{"compound": "tetragonal ordered GaP₀.₄As₀.₂Sb₀.₄", "space_group": "I4̄m2", "method": "HSE06", "strong-absorption edge at α = 10 × 10⁴ cm⁻¹ [eV]": 2.267, "R(589 nm) [%]": 35.37, "index of refraction n for 589 nm light": 3.908, "extinction coefficient at 589 nm": 0.312, "index of refraction n for 193 nm light": 1.389, "extinction coefficient at 193 nm": 2.777}
{"compound": "trigonal Co₂Al₃", "space_group": "P3̄m1", "system": "(112̄0) plane strained biaxially by -1%", "method": "PBEsol", "near-Fermi-level density of states (DOS, window half-width ≈ 0.2 eV) [states/eV per atom]": 0.772, "total energy per atom referenced to zero strain [meV per atom]": 2.605, "average in-plane stress (σ_xx + σ_yy)/2 (tensile > 0) [GPa]": -3.165}
{"compound": "rhombohedral W₂MoRh", "space_group": "R3̄m", "method": "HSE06", "near-Fermi-level density of states (DOS, window half-width ≈ 0.2 eV) [states/eV per atom]": 0.858, "mean Fermi speed [10⁵ m/s]": 4.746}
{"compound": "NaTaO3", "space_group": "Pm-3m", "system": "on the lattice of NaUO3", "measured": "unstrained NaTaO3 (perovskite): band gap 4.0 eV (approximate value)", "method": "PBEsol", "theoretical electronic band gap [eV]": 1.73}